DFT results

Crystal; System; Method; Result
H-terminated Si(001)-(2×1); "reaction GeCl4(g) + H* → GeCl3* + HCl(g) (exchange with a surface group; the two bonds swap partners) at a surface Ge atom next to Si, A_cell = 2.36 nm²"; r²SCAN+rVV10; "zero-point energy correction to the adsorption energy before reaction 0.02 eV; vibrational zero-point energy of the separated products relative to the separated reactants -0.04 eV"
Ge(100)-(2×1), with one F on each dimer atom; "etch step (*Ge)GeF3 + H2O(g) → *GeH + GeF3(OH)(g) (H2O breaking the last Ge-Ge back bond; once the site has reacted with 2 F2), 1.28 nm² cell"; r²SCAN+rVV10; ZPE correction to the reactant adsorption energy 0.09 eV
α-cristobalite SiO2(101) with 4.9 single silanols per nm²; "reaction O-SiMe2(NMe2)* + O3 → O-SiMe(NMe2)(OOOMe)* (oxidant's insertion; following O-H* + SiMe2(NMe2)2 → O-SiMe2(NMe2)* + HNMe2; the grafted Si is bonded to one O of the surface), 1.63 nm² cell"; r²SCAN+rVV10; "zero-point energy correction to the adsorption energy before reaction 0.02 eV; change in the product's energy relative to the separated reactants on including ZPE 0.16 eV"